Calculated properties

crystal, system, method, remark, result
"amorphous mixed oxide of indium, gallium and zinc in the atomic proportions 5:1:3", "O atom (bonded to 2 In and 1 Zn; to 2 In and 2 Zn without the defect; 2.77 Å from the defect) at interstitial H (charge +1; as a hydroxyl; nearest metals Zn at 2.4 Å, Zn at 2.5 Å, Zn at 2.5 Å, In at 2.6 Å and In at 2.7 Å)", LAK on r2SCAN geometries, such values missed their lab check; a learned potential made the glass; the structure isn't a minimum in HSE06; includes a lasting rearrangement of the glass, nuclear quadrupole coupling constant C_Q of ¹⁷O 4.06 MHz
"amorphous mixed oxide of indium, gallium and zinc in the atomic proportions 3:2:1", "O atom (bonded to 2 In and 2 Ga; 3.31 Å from the defect) at an O vacancy with one H 6.8 Å away (charge +1; as H on metal; the missing O was bonded to 2 In, 1 Ga and 1 Zn; the metals nearest to the vacant site are Zn at 1.9 Å, In at 1.9 Å, Ga at 2.3 Å, In at 2.5 Å and In at 3.4 Å)", r²SCAN, such values missed their lab check; a learned potential made the glass; includes a lasting rearrangement of the glass, nuclear quadrupole coupling constant C_Q of ¹⁷O 2.95 MHz; electric-field-gradient (EFG) asymmetry η 0.64